Computed values

LDA on r²SCAN+rVV10 geometries gives a ferroelectric Pca2_1 Hf0.5Zr0.5O2(001) film sandwiched between Mo(110) electrodes under short-circuit conditions (8-cation-plane ordered-alloy film, bcc Mo electrodes strained to the film's in-plane lattice, abrupt monodomain model, P referenced to cubic fluorite, top electrode's interfacial plane replaced by Pt, polarization directed toward the top interface) (remark: not checked against measurements; an electrode reconstructed) a top-interface electron Schottky barrier shift with respect to the unmodified interface of 1.60 eV.
LDA on r²SCAN+rVV10 geometries gives a short-circuited Mo(110)/wurtzite Al0.67Sc0.33N(0001)/Mo(110) capacitor (8 cation planes thick, ordered alloy with zigzag chains of the rarer cation, bcc Mo strained to fit the film, abrupt single-domain model, with Ta in place of the metal of the electrode's first plane at its top interface, polarized toward the top interface) (remark: not checked against measurements) a top-interface electron Schottky barrier shift with respect to the unmodified interface of 0.00 eV.